DFT results

Calculations on the (101) facet of SnNiYb [No. 62] (without spin polarization) with r2SCAN yield a vacuum work function of 3.0 eV.

With r2SCAN, we obtain for the (110) facet of Os4LaB4 [No. 86] a vacuum work function of 3.0 eV.

With r2SCAN, we obtain for the (112) facet of TiP2 [No. 140] a vacuum work function of 4.7 eV.

With r2SCAN, we obtain for the (10-10) surface of ZrZnIn [P63/mmc] a vacuum work function of 4.5 eV.

Calculations on the (01-12) facet of Os3Ce2Si [No. 166] with r2SCAN yield a vacuum work function of 3.5 eV.

Calculations on the (11-20) surface of YZrOs4 [P63mc] with r2SCAN yield a vacuum work function of 4.2 eV.

Calculations on the (112) facet of GaTaAs [No. 139] with r2SCAN yield a vacuum work function of 4.5 eV.

With r2SCAN, we obtain for the (101) facet of Pd2HoGe [No. 62] a vacuum work function of 3.3 eV.

With r2SCAN, we obtain for the (21-30) surface of YFe3Si2 [P6/mmm] a vacuum work function of 3.6 eV.

Calculations on the (101) facet of RhSe2 [No. 62] with r2SCAN yield a vacuum work function of 5.3 eV.

With r2SCAN, we obtain for the (110) surface of Co2NiSi [F-43m] a vacuum work function of 4.9 eV.

With PBEsol, we obtain for the (11-23) facet of Al3VZr2 [No. 166] a vacuum work function of 4.1 eV.